formula; symmetry; system; method; remark; result
tungsten; No. 229; Arᵢ migration, highest saddle point along the three-dimensional migration path, Ar with 5 W in its first coordination shell; DFT-r2SCAN; rough, from a coarse k-mesh; relaxation volume ΔV_rel 20.8 Å^3
4H-SiC; P63mc; Al on Si's site next to a vacancy of C, in its lowest form at each charge; DD-r2SCAN; "the spin is unsure; not checked against measurements"; "relaxation volume for q = -1, EF at the VBM 1.1 Å^3; ΔV_rel (q = -1, EF = EC) 0.6 Å^3; linear strain dependence of the formation energy under in-plane biaxial tension on (001), defect charge -1, Fermi level pinned at the valence band edge 137 meV/%; strain sensitivity of the defect formation energy under [100] uniaxial tensile stress, signed minimum over orientations (q = -1, Fermi level at VBM) 21 meV/%; max. dE_f/dε over orientations (uniaxial stress ∥ [100], tensile ε > 0, q = -1, EF = E_VBM) 123 meV/%"
monoclinic ZrO2; P21/c; C on O's site next to Ga on Zr's site, in its lowest form at each charge; DFT-r2SCAN; not checked against measurements; "relaxation volume for q = -3, EF at the VBM 12.8 Å^3; ΔV_rel (q = -3, EF = EC) 12.4 Å^3; linear strain dependence of the formation energy under in-plane biaxial tension on (001), defect charge -3, Fermi level pinned at the valence band edge -156 meV/%; first derivative of the defect formation energy with respect to tensile strain, [100] uniaxial stress, q = -3, Fermi level pinned at the top of the valence band -205 meV/%"
silicon; -; substitutional tellurium next to substitutional gallium, energetically preferred configuration in each charge state; DFT-r2SCAN; -; "relaxation volume for q = +1, EF at the VBM 16.0 Å^3; ΔV_rel (q = +1, EF = EC) 13.1 Å^3; linear strain dependence of the formation energy under in-plane biaxial tension on (001), defect charge +1, Fermi level pinned at the valence band edge -122 meV/%; strain sensitivity of the defect formation energy under [110] uniaxial tensile stress, signed minimum over orientations (q = +1, Fermi level at VBM) -59 meV/%; max. dE_f/dε over orientations (uniaxial stress ∥ [110], tensile ε > 0, q = +1, EF = E_VBM) -55 meV/%"
alpha-alumina; No. 167; hydrogen interstitial defect next to a gallium-for-aluminum substitution, energetically preferred configuration in each charge state; DFT-r2SCAN; not checked against measurements; "relaxation volume for q = -1, EF at the VBM 7.9 Å^3; ΔV_rel (q = -1, EF = EC) 0.0 Å^3; linear strain dependence of the formation energy under in-plane biaxial tension on (001), defect charge -1, Fermi level pinned at the valence band edge -432 meV/%; first derivative of the defect formation energy with respect to tensile strain, [100] uniaxial stress, q = -1, Fermi level pinned at the top of the valence band -152 meV/%"
Mo₃Al; No. 223; phosphorus interstitial defect, preferred site, P with 3 Mo and 2 Al as neighbors, host Mo displaced from regular lattice positions; DFT-r2SCAN; rough, from a coarse k-mesh; relaxation volume ΔV_rel 19.5 Å^3
cubic yttrium oxide; No. 206; zirconium-for-yttrium substitution next to an aluminum-for-yttrium substitution, energetically preferred configuration in each charge state; DFT-r2SCAN; not checked against measurements; "relaxation volume for q = +2, EF at the VBM -18.2 Å^3; ΔV_rel (q = +2, EF = EC) -9.5 Å^3"
α-quartz silica; -; carbon-for-silicon substitution next to an aluminum-for-silicon substitution, energetically preferred configuration in each charge state; DFT-r2SCAN; not checked against measurements; "relaxation volume for q = +1, EF at the VBM 0.2 Å^3; ΔV_rel (q = +1, EF = EC) 15.1 Å^3"